DFT results

- double perovskite Ca2AlTaO6, nitrogen replacing oxygen (N_{O}) (site 1 of 3), sublattice concentration 1/24: SevenNet-l3i5 (machine-learned potential) ΔE_sub 5.12 eV
- V4W5 in #139, titanium replacing vanadium (Ti_{V}), doped with 8.33% titanium: r2SCAN (remark: doubtful) electronic density of states near the Fermi level (within about 0.4 eV) 0.850 states/eV per atom
- ScBi2SbSe6, atomically thin sheet: PBEsol (remark: doubtful) valence band maximum below the vacuum level 5.70 eV
- Ni3Sn2 (10-11) surface in #166, 13.2 Å thick layer: HSE06 (remark: doubtful: it includes the strain energy of another functional's geometry) E_surf 1.29 J/m^2
- RhPt2 in #139, palladium replacing rhodium (Pd_{Rh}), sublattice concentration 1/9: r2SCAN (remark: doubtful: it includes the strain energy of another functional's geometry) ΔE_sub 0.06 eV
- PtCo3 in #69: MACE-MPA-0 (machine-learned potential) bulk modulus B 226 GPa
- Mg2FeTaO6 in R3, neutral Ta vacancy, 40-atom cell, from the pure elements: PBEsol (remark: not the ground state) energy of formation 10.32 eV
- Cd2HgTe3 (010) surface in #9, 13.8 Å thick layer: HISS E_vac − E_CBM 4.02 eV
- Pt3TeSSe4 in #143: HSE12s electronic density of states near the Fermi level (within about 0.4 eV) 0.141 states/eV per atom
- Zr3TaAl2C2 in #8: PBEsol calculated band gap 0.00 eV
- Ca2AgGa3Al4 in #115, neutral native calcium interstitial (Ca_{i}), 30-atom supercell, referenced to the pure elements: LDA (remark: doubtful: it includes the strain energy of another functional's geometry) energy of formation 1.89 eV
- Cu3InO6 in #65, zinc replacing copper (Zn_{Cu}) (4-fold site), sublattice concentration 1/9: PBEsol+DMFT largest local d moment surviving at long times in the paramagnet 0.376 μ_B, highest instantaneous on-site magnetic moment of the d electrons 1.003 μ_B
- Al, (10-11)-oriented slab, ≈11 Å thick, Al → Co substitution at the outermost Al sites: HSE06 vacuum work function 4.51 eV
- NaAg2TlSe2 in P-3m1, As substituting for Se, 1 in 18: rVV10 (remark: doubtful: it includes the strain energy of another functional's geometry) ΔE_sub 1.26 eV
- CdZn3Se3Te in P3m1, (11-20) surface, 10.3 Å film: HISS (remark: doubtful: it includes the strain energy of another functional's geometry) E_surf 0.19 J/m^2
- Mg3RuPd2Ge3 in P-62m: HISS calculated band gap 0.00 eV
- ordered WMn2Ge0.5Si0.5 in #123: PBEsol electronic density of states near the Fermi level (within about 0.4 eV) 0.570 states/eV per atom
- Rb2SrZn2SeS3 in #8: LDA (remark: doubtful) hole effective mass (harmonic mean over directions) 0.927 m_0
- Hf4O (110) surface in #43, 14.9 Å thick layer: SOGGA electronic density of states near the Fermi level (within about 0.2 eV) 0.781 states/eV per atom
- V2Ru2Ga (110) surface in #63, 5.9 Å thick layer: HSE06 electronic density of states near the Fermi level (within about 0.2 eV) 0.495 states/eV per atom
- Y6ZnGeN8 in #111, neutral zinc-on-yttrium antisite (Zn_{Y}) (site 3 of 3), simulation box of 32 atoms: r2SCAN mean radial displacement of the defect's first coordination shell (positive outward) -0.140 Å, maximum atomic displacement in the host lattice 0.162 Å
- ZrNbI6 in #12: rev-vdW-DF2 volume per atom 35.5 Å³ per atom
- ZnHgV2O7 in #5: r2SCAN onset energy of strong light absorption (abs. coeff. 10/μm) 3.081 eV, refractive index at a wavelength of 589 nm 2.503, optical extinction coefficient at a wavelength of 589 nm 0.000, refractive index at a wavelength of 193 nm 1.812
- OsCl4 in #65, neutral missing chlorine atom (V_{Cl}) (1-fold site), simulation box of 30 atoms: HSE06+D3(BJ) (remark: doubtful) calculated largest energy gap near the Fermi level 1.126 eV